[PBEsol on r2SCAN+rVV10 geometries] slab of Pca2_1 Hf0.5Zr0.5O2(111) in contact on both sides with the (111) surface of short-circuited platinum electrodes, 6 cation planes thick, ordered alloy, fcc Pt strained to fit the film, abrupt single-domain model, polarization counted from cubic fluorite, with W in place of all the outermost cations and 1 O added for each outermost cation at its top interface, at the top electrode (remark: the same calculation in r2SCAN+rVV10 missed its lab check; an electrode reconstructed; sensitive to spin; includes any change in the interface's bonding): change in the electron barrier on polarization switching (pointing away from the electrode minus toward it) = 0.33 eV
[RPBE//rev-vdW-DF2] CH2 on EtCp-precovered Ir(111) (1.9 EtCp/nm²), supercell area of 1.61 nm² (remark: the same calculation in rev-vdW-DF2 missed its lab check on clean surfaces; an adsorbed state may be short-lived): formation energy (against CH4(g) and H2(g)) = 1.15 eV
[r2SCAN+rVV10 on r2SCAN geometries] initially bare monoclinic HfO2(-111), then modified (O replaced by 2 Cl: 1.5 per nm²), recoil ejection of HfCl from the surface, kick along the outward normal to the group HfCl as a whole with ligands that it shared with its neighbours, which has 6 Hf-O, 1 Hf-Cl and 1 Cl-Hf bonds to the surface and whose Hf lies 2.49 Å below the highest atom, 1.31 nm² cell at 0 K (remark: not checked against measurements): frozen-atom removal energy (to take neutral HfCl far away with every atom frozen) = 22.11 eV
[LAK] interstitial F in a heterostructure of monoclinic HfO2(001) between TiN(111) electrodes, interface 1, 1.3 Å from the electrode's surface plane, 6.3×10¹³ /cm² (remark: one site in one model; only its sign was checked against measurements): shift of the electron barrier (positive if the effective work function rises) = -0.07 eV
[LAK with a full core hole on r2SCAN geometries] a-In-Zn-O (cation ratio In:Zn = 1:5), O atom (neighbours Zn at 1.99 Å (which has 4 O), Zn at 2.02 Å (4 O), Zn at 2.05 Å (4 O), Zn at 2.20 Å (4 O)), pristine, quenched model 5, 1 eV broadening, energies calibrated against the measured ZnO peak (remark: such values missed their lab check; a learned potential made the glass): onset of the O K-edge absorption (where the cross-section reaches 0.25 Mb) = 531.64 eV, centroid of the O K-edge absorption (over 528 to 548 eV) = 538.06 eV, peak energy of the O K-edge absorption (1st of 3 peaks) = 535.1 eV, peak energy of the O K-edge absorption (2nd of 3 peaks) = 537.4 eV, peak energy of the O K-edge absorption (3rd of 3 peaks) = 544.0 eV
[r2SCAN+rVV10] perovskite BaTiO3 with 2 La for Ba and 2 Sc for Ti in 8 formula units, one quasi-random cell, stress-free, space group Cm (remark: not checked against measurements): calculated band gap = 2.8 eV
[DFT (r2SCAN)] am-Ga2O3, Ga atom (bonded to 4 O; 2.96 Å from the defect) at interstitial H (charge -1; as H on metal; nearest metals Ga at 1.6 Å, Ga at 1.9 Å, Ga at 2.9 Å, Ga at 3.0 Å and Ga at 3.4 Å) (remark: such values missed their lab check; a learned potential made the glass; usually not the lowest form at this charge; includes a lasting rearrangement of the glass): quadrupole coupling C_Q of ⁷¹Ga = -20.5 MHz, field-gradient asymmetry η = 0.48
[optB88-vdW//rev-vdW-DF2] reaction Mo(PhEt)2* → Mo(PhEt)* + PhEt* on Mo(110) precovered with 1.1 PhEt per nm², 1.75 nm² cell, PhEt: ethylbenzene (remark: the same calculation in rev-vdW-DF2 missed its lab check on clean surfaces' barriers; any barrier to entering the layer is left out; only an estimate, as no saddle converged): energy of the transition state relative to the gas-phase reactant = -0.72 eV
[DFT (r2SCAN)] Ag_i in amorphous Ru46W28N26, atom relaxed after insertion at the largest voids, unweighted mean over sites (remark: a learned potential made the glass): Bader charge of Ag (at the easiest hop's saddle) = 0.06 e, Bader volume of Ag (at the easiest hop's saddle) = 16.2 Å³, magnetic moment of Ag (at the easiest hop's saddle) = 0 μB, distance from Ag to its nearest atom (at the easiest hop's saddle) = 2.29 Å
[ωB97M-V/SMD//B3LYP-D4] first transition state in the aqueous cleavage of the Sn-N bond of SnF3-NHSn(OH)3 (a cluster model of the oxidised surface of a nitride of Sn) by H2O2 (keeping its O-O bond), 3 further explicit waters, etchant at 1 mol/L, a path on which the metal first binds the new group; at this point: Sn-O forms: Sn-N Wiberg bond order (bond to the leaving group) = 0.59, intrinsic atomic orbital charge on the central Sn = 2.06 e, intrinsic atomic orbital charge on the leaving N = -0.94 e, Sn-O Wiberg bond order (forming bond) = 0.08
[LAK on r2SCAN geometries] a-In-Ga-O (cation ratio In:Ga = 1:2), O atom (bonded to 3 Ga; 3.04 Å from the defect) at an O vacancy holding one H (charge -1; as H on metal; the missing O was bonded to 1 In and 2 Ga; nearest metals Ga at 1.7 Å, Ga at 1.9 Å, In at 2.2 Å, In at 3.2 Å and Ga at 3.5 Å) (remark: such values missed their lab check; a learned potential made the glass; the structure isn't a minimum in HSE06; metals trap two of the electrons, and in HSE06 such forms are almost never as stable as charge +1): quadrupole coupling C_Q of ¹⁷O = 6.09 MHz
[LAK on r2SCAN geometries] a-In-Zn-O (cation ratio In:Zn = 1:3), Zn atom (bonded to 4 O; 2.59 Å from the defect) at interstitial H (charge -1; as H on metal; nearest metals Zn at 1.6 Å, Zn at 1.7 Å, Zn at 2.0 Å, Zn at 2.6 Å and Zn at 3.4 Å) (remark: such values missed their lab check; a learned potential made the glass; usually not the lowest form at this charge): quadrupole coupling C_Q of ⁶⁷Zn = -20.3 MHz
[r2SCAN+rVV10 on rev-vdW-DF2 geometries] unmodified titanium (0001), ordered monolayer of the amine C6H7N (R-NH2 → RNH2*, R = phenyl), grafting density 4.49 molecules/nm², 2 per simulation cell (remark: not checked against measurements; r2SCAN+rVV10's magnetism here may be an artefact; not every molecule is bonded to the surface; a ring has leant over, and binds through its carbons; without spin, though the layer may be magnetic): reaction energy per molecule (from the uncoated surface and the gas, negative if favourable) = -2.47 eV
[optB86b-vdW on r2SCAN geometries] Ta2N (space group P-31m), interstitial Rh (remark: not checked against measurements; a lower, disordered structure isn't counted): solution energy (against bulk Rh) = 5.39 eV
[hybrid DFT (HSE06)] substitutional Co on the Mo site with an adjacent H adatom in freestanding single-layer 2H-MoS2 (remark: such values missed their lab check): transition level above valence band (+2/+1) = -0.54 eV, transition level below conduction band (+2/+1) = 2.77 eV, transition level relative to the vacuum level (+2/+1) = -6.92 eV, transition level above valence band (+1/0) = 0.47 eV, transition level below conduction band (+1/0) = 1.75 eV, transition level relative to the vacuum level (+1/0) = -5.90 eV
[ωB97X-D3(BJ)] bimolecular gas-phase exchange SnH(CH3)3 + SiH4 → SnH2(CH3)2 + SiH3CH3: Sn-H distance (new bond in the first product) = 1.71 Å, Sn-H Mayer bond order (new bond in the first product) = 0.94, Hirshfeld charge on the Sn in the first product = 0.43 e, Si-C distance (new bond in the second product) = 1.87 Å, Si-C Mayer bond order (new bond in the second product) = 1.10, Hirshfeld charge on the Si in the second product = 0.31 e
[LAK ΔSCF on r2SCAN geometries] a-In-Zn-O (cation ratio In:Zn = 1:2), O atom (neighbours Zn at 1.93 Å (which has 4 O), In at 2.06 Å (5 O), In at 2.14 Å (6 O); 3.21 Å from the defect) at an O vacancy holding one H (charge +1; as H on metal; the missing O was bonded to 3 Zn; nearest metals Zn at 1.7 Å, Zn at 1.8 Å, Zn at 2.7 Å, Zn at 2.9 Å and Zn at 3.2 Å) (remark: not checked against measurements; a learned potential made the glass; without the cell's charged background, about 0.2 eV higher per unit of positive charge): core-level O 1s binding-energy shift (relative to its element's mean in the defect-free film) = -0.89 eV
[hybrid DFT (HSE06)] sapphire (alumina), Ir at an interstitial site (Ir(i)), charge +2, spin 1/2, about Ci symmetry, nucleus: Ir with 6 O at 2.03 to 2.22 Å and 2 Al at 2.29 Å, part of the defect and with the most spin: net spin on the atom (in its Voronoi cell) = 0.664 electrons, net s spin on the atom (in its PAW sphere) = 0.109 electrons, net p spin on the atom (in its PAW sphere) = 0.002 electrons, net d spin on the atom (in its PAW sphere) = 0.663 electrons
[RPBE] diffusion of the pair of substitutional Cl and a vacancy on N sites along the (11-21) twin boundary in WC-type TaN (remark: not checked against measurements; not relaxed in its magnetic state): migration barrier in the easiest direction minus the bulk's = -0.04 eV, migration barrier in the easiest direction minus the bulk's, plus the segregation energy = -3.97 eV
[HISS] beta-Si3N4 (space group P63/m), Al on Si's site next to C on Si's site, net spin 1 μB at charge 0 and 0 μB at charge -1, in a metastable form at charge 0: mass-weighted displacement ΔQ between the charge states (0/-1) = 1.19 amu^½ Å, largest displacement of an atom between the charge states (0/-1) = 0.13 Å
[RPBE//rev-vdW-DF2] Ni(Me-amd)2 adsorbed on Ni/Si-terminated NiSi(111) precovered with 1.3 Me-amd per nm², 1.54 nm² cell, Me-amd: N,N'-dimethylacetamidinate (remark: the same calculation in rev-vdW-DF2 missed its lab check on clean surfaces): adsorption energy (negative if bound) = -1.10 eV, change in adsorption energy from the clean surface (positive if weaker) = 1.26 eV
[PBEsol ΔSCF on r2SCAN+rVV10 geometries] Pt(111) (clean surface), surface Pt atom (bonded to 9 Pt, and to As of the adsorbate; 0.1 Å above the adsorbate-free surface's top heavy atom; one of 2 alike) beside reacted AsH3 (split into As (on Pt) and 3 × H (on Pt)), θ = 0.94 nm⁻² (remark: its lab check passed, but had no case like this; other products may be lower): core-level Pt 4f7/2 binding energy (from the Fermi level, calibrated to one measured line) = 71.31 eV, core-level Pt 4f7/2 binding-energy shift (relative to the substrate's own line) = 0.25 eV
[PBEsol ΔSCF on r2SCAN+rVV10 geometries] amorphous InGaZnO4 with 6.9 OH groups/nm², C atom (in C4H13N2OSn; bonded to 3 H and N; C-N 1.48 Å; one of 2 alike) of the adsorbed product of the step O-Sn(NMe2)3* + H2O → O-Sn(NMe2)2(OH)* + HNMe2 (earlier: Sn(NMe2)4 binds at O-H and loses NMe2 as HNMe2), θ = 0.86 nm⁻² (remark: its lab check passed, but had no case like this; one small patch, and a learned potential made the glass; the surface is metastable, as it has a lower form; the product may have lower forms): core-level C 1s binding energy (from the vacuum level of the adsorbate-free surface, calibrated to one measured line) = 290.14 eV
[DFT (r2SCAN)] amorphous InGaZnO_x (In/Ga/Zn molar ratio 4/2/3), In atom (with a share of the trapped electrons; neighbours O at 2.16, 2.19, 2.24 and 2.24 Å; nearest metal In at 3.16 Å; 1.96 Å from the defect) at an O vacancy holding one H (charge -1; as H on metal; the missing O was bonded to 3 In and 1 Zn; nearest metals In at 2.0 Å, In at 2.0 Å, Zn at 2.3 Å, In at 2.7 Å and Zn at 3.2 Å) (remark: a learned potential made the glass; it may ionize in a larger cell; metals trap two of the electrons, and in HSE06 such forms are almost never as stable as charge +1): gain of s electrons in the atom's sphere (relative to the same atom without the defect) = 0.13